HSE06+BSE predicts that CCl2F2 (space group No. 43) (at 1 GPa) (remark: doubtful: the result may have an error that comes from the set-up or the analysis) has a lowest bright exciton energy of 4.886 eV.